Simulation summary

AlI3* → AlI2* + I* over Al/Ni-terminated NiAl(110) carrying 2.4 dmap/nm² (1.64 nm² cell, dmap: 1-dimethylamino-2-propoxide) was studied in harmonic transition-state theory on r2SCAN+rVV10//rev-vdW-DF2 (remark: the same calculation in rev-vdW-DF2 missed its lab check on clean surfaces' barriers; the layer has a lower arrangement that the search missed; the saddle has no imaginary mode on a rigid slab; any barrier to entering the layer is left out; may be too fast, as any rise to the separated fragments isn't counted), where its log10 of the reactive sticking probability at 300 °C, assuming no blocking by the layer equals 0.0.
the first transition state in the aqueous cleavage of the Si-O bond of SiH(CH3)2-OSiH3 (a cluster model of a silylated oxide or low-k film) by F⁻ (3 further explicit waters, etchant at 1 mol/L, associative path; at this point: Si-F forms) was studied in B3LYP-D4/C-PCM, where its Si–O_LG distance (LG: leaving group) equals 1.762 Å, its magnitude of the imaginary frequency ν‡ equals 86 cm-1, its Si-F distance (forming bond) equals 2.218 Å and its ∠(forming bond, bond to LG) equals 170 degrees.
One CH4 molecule in amorphous phase of TiSi2O6 (at one cell's bottleneck, in a ring of 3 Ti, 4 Si and 7 O atoms, centred 2.17 Å from the nearest atom of the undisturbed glass, closest contact H to O 2.09 Å, at the transition state) was studied in r2SCAN+rVV10 (remark: a learned potential made the glass), where its sum of the net Bader charges of the molecule's atoms equals 0.01 e, its bond length (maximum over the molecule's bonds) equals 1.085 Å, its greatest distance moved by any atom of the glass equals 0.57 Å and its ΔE_strain of the amorphous host equals 0.88 eV.
The etch step (*Ge)2(*GeBr)GeBr + Br(g) → Ge-Br-Ge, with the radical bridging the two atoms whose bond has parted (Br• breaking the Ge-Ge dimer bond) on Ge(100)-(2×1) passivated with one Br per dimer atom (two per dimer) (surface unit cell of 1.28 nm²) was studied in HSE06-D3(BJ)//r2SCAN+rVV10 with a ωB97M-V cluster correction (remark: r2SCAN+rVV10 missed its lab check on barriers; a barrierless path may exist; semilocal DFT tends to lower or remove radicals' barriers; the saddle may be that of another motion), where its activation energy from the initial state equals 0.16 eV, its reverse reaction barrier equals 0.75 eV and its maximum energy climb along the reaction path, from any state to a later one equals 0.16 eV.
Within r2SCAN + Landauer transport, Ni at the Σ3(111)[1-10] coherent twin boundary in fcc Al (substitutional (Al replaced), solute loading 7.24 atoms per nm²) (remark: this method missed its lab check on pure metals' clean boundaries; the solute hardly binds there; the solute's site lies off the boundary plane; may not be converged) is found to have a ΔγGB (specific resistance change from the clean GB) of 0.324 fΩ m², a resistance–area product (RA) of 0.460 fΩ m², a ⟨R⟩, average electron reflection probability of 39.1 % and a conductance per area from the Landauer formula of 0.8505 ×10¹⁵ S/m².
The band of the W-F stretch of F bonded to W (mixed with the bend of OH bonded to two Zn; the lower in wavenumber of 2 such; 2 modes per cell) at the reacting site after the step O-H* + WF6 → O-WF5* + HF on amorphous InGaZnO4 with 6.9 OH per nm² (1.2 nm² cell) was studied in r2SCAN+rVV10 (remark: not checked against measurements; one small patch, and a learned potential made the glass; the product may have lower forms), where its infrared band strength per cell for out-of-plane polarisation equals 31 km/mol.
Within LAK on r2SCAN geometries, an O atom (bonded to 2 Ga and 2 Zn; 2.90 Å from the defect) at interstitial H (charge +1; as a hydroxyl; nearest metals Ga at 2.4 Å, Zn at 2.5 Å, Zn at 2.5 Å, Ga at 2.6 Å and Ga at 2.8 Å) in non-crystalline Ga-Zn oxide of metal composition Ga:Zn = 5:1 (remark: such values missed their lab check; a learned potential made the glass) is found to have a ¹⁷O NMR quadrupolar coupling parameter C_Q of 3.56 MHz.
F on N's site near the interface of Al2O3 on GaN(0001) (0.4 Å into the GaN from interface 1, the Ga face, (0001), of GaN against Al2O3) was studied in HSE06 hybrid DFT (remark: one site in one model; shallow levels aren't counted; includes a wider rearrangement of the stack), where its energetically favoured charge state with EF at the top of the GaN valence band equals 2 e and its equilibrium charge state with EF at the conduction band edge of GaN equals 0.00 e.
MoBr4(ads) → MoBr3(ads) + Br(ads) on MoSi2(112) (tetragonal, Si termination, H precoverage 7.3 nm⁻²) (1.24 nm² surface supercell) was studied in harmonic transition-state theory on optB88-vdW//rev-vdW-DF2 (remark: the same calculation in rev-vdW-DF2 missed its lab check on clean surfaces' barriers; the surface itself rearranges; the layer rearranges into a higher form than its reference, and a lower one may exist; may be too fast, as any rise to the separated fragments isn't counted), where its lg(k_fwd/s⁻¹) at 200 °C equals 11.8, its lg(k_fwd/s⁻¹) at 300 °C equals 11.9, its lg(k_fwd/s⁻¹) at 400 °C equals 12.0 and its log10 of the reactive sticking probability at 300 °C, assuming no blocking by the layer equals 0.0.
Within r2SCAN+rVV10, the etch step (*Si)SiF3 + Cl(g) → *Si• + SiClF3(g) (Cl• breaking the last Si-Si back bond; once the site has reacted with 2 F2) on Si(100)-(2×1), with one F on each dimer atom (1.18 nm² cell) is found to have a Si-Cl separation at the saddle point (bond formed in the reaction) of 2.79 Å, a r‡(Si-Si), bond cleaved in the reaction of 2.37 Å and a minimum possible magnitude of the TS imaginary frequency of 186 cm-1.
A chromium-on-lanthanum substitution in hexagonal La2O3 (N↑ − N↓ equivalent to 0 μB at q = +3 and 1 μB at q = +2) was studied in HSE06 hybrid DFT (remark: such barriers missed their lab check, and real ones can be far lower), where its Marcus barrier height for electron trapping at the defect with charge +3 equals 2.08 eV.
Sr/Ti co-doped zinc-blende AlN (12.5% Sr and 12.5% Ti, as fractions of cation sites) (fully relaxed Al36Sr6Ti6N48 supercell, one special quasi-random structure) was studied in r2SCAN+rVV10 (remark: not checked against measurements), where its lattice parameter a equals 4.532 Å.
Within r2SCAN+rVV10//rev-vdW-DF2, the elementary step CHNH2* → CHNH* + H* on D0₂₃-type ZrAl3(110) with Al termination (remark: not checked against measurements) is found to have a reaction energy relative to isolated adsorbed species, without coadsorbate interactions of -0.53 eV.
An O atom (neighbours Ga at 1.85 Å (which has 4 O), Ga at 1.87 Å (4 O), Ga at 1.97 Å (5 O)) (the lower in binding energy of 2 such) in non-crystalline Ga-Zn oxide of metal composition Ga:Zn = 2:1 (defect-free, melt-quenched sample 3, broadened by 1 eV, energy scale aligned to the experimental peak of ZnO) was studied in r2SCAN with a full core hole (remark: such values missed their lab check; a learned potential made the glass), where its O K-edge absorption onset at a cross section of 0.25 Mb equals 532.93 eV, its center of gravity of the O K-edge absorption from 528 to 548 eV equals 538.83 eV, its E_peak (O K-edge XAS, peak 1 of 2) equals 534.8 eV and its hν at the 2nd of 2 O K-edge absorption maxima equals 537.2 eV.
Magnesium diffusion via vacancies in Pd2Si [#189] (occupying the Pd lattice site, associated with a missing Pd atom) was studied in RPBE on r2SCAN geometries (remark: the same calculation in r2SCAN missed its lab check; the whole cell distorts, so it may depend on the cell's size), where its extrinsic diffusion activation energy (fixed vacancy concentration) equals 1.04 eV.
A hafnium-on-aluminum substitution in rhombohedral perovskite LaAlO3 (charge state +1) was studied in r2SCAN meta-GGA, where its ⟨q_Bader⟩ over 6 O atoms at 2.0 Å from the defect centre equals -1.45 e, its ⟨q_Bader⟩ over 8 La atoms at 3.4 Å from the defect centre equals 2.15 e, its Bader atomic charge at a single Al site (distance to defect centre: 3.8 Å) equals 2.52 e and its Bader atomic charge at a single Al site (distance to defect centre: 5.4 Å) equals 2.52 e.
interstitial O atom in the vicinity of the a-HfO2/a-Al2O3 interface (host a-Al2O3, depth from interface 2: 5.1 Å, bonded neighbors: 2 O at q = +2, 3 Al at q = -2) was studied in HISS (remark: one site in one model; the defect moves or rebonds away from this site; its depth differs with its charge; the same calculation in HSE06 missed its lab check), where its effective electron correlation energy, U_eff, of the defect in charge state +1 equals -0.38 eV and its effective electron correlation energy, U_eff, of the defect in charge state 0 equals 1.56 eV.
Within a mean-field microkinetic model on rev-vdW-DF2 (worse than guessing on published processes), the thermal ALD cycle Ru(CO)5 / purge / N2O / purge for Ru on Ru(0001) (doses: 10 Pa for 2 s then 100 Pa for 10 s, with 5 s purges) (remark: this model missed its lab check; the model has no sink for the precursor's carbon, so any that stays limits growth; unlimited, CVD-like growth from an endless supply of gas, with solid C favoured) is found to have a net Ru deposition per ALD cycle at 200 °C of 1500 atoms/nm².
non-crystalline In-Ga oxide of metal composition In:Ga = 1:5 (defect-free) was studied in HSE06 on r2SCAN geometries (remark: such values missed their lab check; a learned potential made the glass), where its average magnitude of the ⁷¹Ga quadrupole coupling constant C_Q, maximum of 8 quenched samples equals 19.3 MHz and its 1σ spread of the average magnitude of the ⁷¹Ga nuclear quadrupole coupling constant (C_Q) over 8 quenched structures equals 0.9 MHz.
Within ωB97M-V/C-PCM//B3LYP-D4, the aqueous oxidation of the Si-Si bond of Si(OH)3-Si(OH)3 (a cluster model of silicon) by HO2⁻ (3 further explicit waters, etchant at 1 mol/L, multistep oxidation) (remark: this method missed its lab check) is found to have an effective activation Gibbs energy at 25 °C (maximum rise above the lowest preceding minimum, reactants included) of 22.9 kJ/mol and a common logarithm of the transition-state theory (TST) rate per bond per second in 1 molar etchant at 25 °C of 8.8.
Within r2SCAN on HSE06 geometries, a phosphorus antisite on the gallium site in GaP (charge -1, spin 1/2, about C3v symmetry, nucleus: Ga with 4 P at 2.35 to 2.36 Å, 6.93 Å from the atom with the most spin, mean of 3 alike) is found to have a Voronoi spin population of the atom of 0.004 electrons.
Within r2SCAN meta-GGA, interstitial H in amorphous In-Sn oxide (In:Sn = 9:1) (charge -1, as a hydroxyl whose O is bonded to In at 2.24 Å, In at 2.27 Å, In at 2.37 Å, with the next O 1.9 Å from H) (remark: a learned potential made the glass; this method's wavenumbers just missed their lab check) is found to have a calculated harmonic O-H stretch frequency of 3312 cm-1, a R_O-H of 0.988 Å and a Bader net charge on hydrogen of 0.61 e.
the formation of Mo(CH2CHCH2)3(N(CH3)2) and SiH3CH2CHCH2 from Mo(CH2CHCH2)4 and SiH3N(CH3)2 by gas-phase ligand exchange was studied in transition-state theory with Eckart tunneling on r2SCAN-D4//ωB97X-D3(BJ) (remark: not checked against measurements; part of the path wasn't followed, so the barrier may be higher), where its log10 of the high-pressure-limit rate constant (cm³ molecule⁻¹ s⁻¹) at 100 °C equals -45.8, its log10 of the high-pressure-limit rate constant (cm³ molecule⁻¹ s⁻¹) at 200 °C equals -39.5, its log10 of the high-pressure-limit rate constant (cm³ molecule⁻¹ s⁻¹) at 300 °C equals -35.4 and its log10 of the high-pressure-limit rate constant (cm³ molecule⁻¹ s⁻¹) at 400 °C equals -32.5.
Within r2SCAN on HSE06 geometries, the sulfur–vacancy pair in diamond (C) (charge -1, spin 1/2, about D3d symmetry, nucleus: C with 4 C at 1.54 to 1.56 Å, 4.42 Å from the atom with the most spin, mean of 6 alike) is found to have a Voronoi spin population of the atom of 0.009 electrons.